Calculated properties

AlTi<sub>2</sub> [#194]
functional: r²SCAN
density of states within about 0.2 eV of the Fermi energy: 1.025 states/eV per atom

PbZr<sub>2</sub>Ca<sub>2</sub>GeO<sub>10</sub> [#1]
functional: GGA-PBEsol
E<sub>form</sub>: -2.58 eV per atom

InAl6N7 [R3m], +0.5% uniaxial strain along [0001]
functional: r²SCAN
length of lattice vector a: 3.143 Å
unit cell dimension c: 54.72 Å
theoretical density: 3.987 g/cm3
average nearest-neighbour interatomic distance: 1.903 Å
shortest center-to-vertex distance in the Al coordination polyhedron: 1.862 Å
maximum distance from Al to its first-shell neighbors: 1.921 Å

AlAg<sub>2</sub>SrGe [#5]
functional: PET-MAD-S 1.6 (machine-learned potential)
highest Gamma-point phonon wavenumber of the calculated cell: 262.9 1/cm